Calculated properties

With B2GP-PLYP-D3(BJ)//ωB97X-D3(BJ), we obtain for the gas-phase dissociative ionization e⁻ + SiH3(OtBu) → SiH2(OtBu)⁺ + H + 2 e⁻ (remark: not checked against measurements) a thermochemical threshold energy at 0 K of 10.40 eV. Calculations on electron-impact ion-pair formation from gas-phase Al(SH) giving Al⁺ + SH⁻ with B2GP-PLYP-D3(BJ)//ωB97X-D3(BJ) (remark: not checked against measurements) yield a thermochemical threshold energy at 0 K of 7.56 eV. With PBE0-D3(BJ)//ωB97X-D3(BJ), we obtain for the gas-phase dissociative ionization e⁻ + RuO2(OH)2 → RuO(OH)2⁺ + O + 2 e⁻ (remark: not checked against measurements) a thermochemical threshold energy at 0 K of 13.19 eV. With CCSD(T)//ωB97X-D3(BJ), we obtain for the dissociative attachment process e + HCN → H⁻ + CN in the gas phase (parent molecule: hydrogen cyanide) (remark: not checked against measurements) a thermochemical threshold energy at 0 K of 4.66 eV. Calculations on e + MnOBr → O + MnBr+ + 2e (dissociative ionization, gas phase) with PBE0-D3(BJ)//ωB97X-D3(BJ) (remark: not checked against measurements) yield a thermochemical threshold energy at 0 K of 11.68 eV. With ωB97M-V//ωB97X-D3(BJ), we obtain for the gas-phase ion-pair formation e⁻ + Ir(EtCp)(CO)2 → Ir(EtCp)(CO)⁻ + CO⁺ + e⁻ (remark: not checked against measurements) a thermochemical threshold energy at 0 K of 15.50 eV. Calculations on the gas-phase ion-pair formation e⁻ + Ru(NH3) → Ru⁻ + NH3⁺ + e⁻ with ωB97M-V//ωB97X-D3(BJ) (remark: not checked against measurements; a ground state's spin is unsure; an atom's spin-orbit lowering may be too small) yield a thermochemical threshold energy at 0 K of 9.58 eV. With PBE0-D3(BJ)//ωB97X-D3(BJ), we obtain for the dissociative attachment process e + SiH3O → H⁻ + Si(O)H2 in the gas phase (parent molecule: siloxy radical) (remark: not checked against measurements) a thermochemical threshold energy at 0 K of 0.78 eV. With CCSD(T)//ωB97X-D3(BJ), we obtain for the gas-phase dissociative electron attachment e⁻ + InCl2(OEt) → InCl(OEt) + Cl⁻ (remark: not checked against measurements) a thermochemical threshold energy at 0 K of 0.22 eV. With B2GP-PLYP-D3(BJ)//ωB97X-D3(BJ), we obtain for the gas-phase dissociative electron attachment e⁻ + Ru(CO)4(CNMe) → Ru(CO)4⁻ + CNMe (CNMe: methyl isocyanide) (remark: not checked against measurements) a thermochemical threshold energy at 0 K of -0.20 eV. Calculations on the gas-phase dissociative ionization e⁻ + NEt3 → CH3CHN(CH2CH3)2 + H⁺ + 2 e⁻ (parent molecule: triethylamine) with B2GP-PLYP-D3(BJ)//ωB97X-D3(BJ) (remark: this method's mean absolute error is over its lab check's limit) yield a thermochemical threshold energy at 0 K of 17.29 eV. With ωB97M-V//ωB97X-D3(BJ), we obtain for the gas-phase ion-pair formation e⁻ + MoCpMe(CO) → MoMe(CO)⁺ + Cp⁻ + e⁻ (remark: not checked against measurements; a ground state's spin is unsure) a thermochemical threshold energy at 0 K of 8.90 eV. With PBE0-D3(BJ)//ωB97X-D3(BJ), we obtain for ion-pair production in the gas phase (e + MoCl2(NH2) → MoCl(NH2)⁺ + Cl⁻ + e) (remark: not checked against measurements) a thermochemical threshold energy at 0 K of 8.33 eV. With B2GP-PLYP-D3(BJ)//ωB97X-D3(BJ), we obtain for the gas-phase dissociative electron attachment e⁻ + GaBr3(C2H4) → GaBr2(C2H4) + Br⁻ (remark: not checked against measurements) a thermochemical threshold energy at 0 K of 0.31 eV. With B2GP-PLYP-D3(BJ)//ωB97X-D3(BJ), we obtain for the gas-phase ion-pair formation e⁻ + PhSH → C6H5S⁺ (SMILES [S]c1ccccc1) + H⁻ + e⁻ (parent molecule: benzenethiol) (remark: not checked against measurements; a ground state's spin is unsure) a thermochemical threshold energy at 0 K of 11.16 eV. With PBE0-D3(BJ)//ωB97X-D3(BJ), we obtain for the gas-phase DI process e⁻ + GeF2(OH)2 → 2e⁻ + GeF2(OH)⁺ + OH (remark: not checked against measurements) a thermochemical threshold energy at 0 K of 13.52 eV.